DFT results

Q: What does SevenNet-l3i5 (machine-learned potential) give for Cs2LiCoF6 (P-3m1)?
A: The lowest optical-branch frequency at the BZ center (negative for an imaginary mode) is 37.51 cm⁻¹.

Task: estimate the PET-OMat-S (machine-learned potential) result for Cs2LiNF6 (Fm-3m).
Answer: lowest optical-branch frequency at the BZ center (negative for an imaginary mode) -336.4 cm⁻¹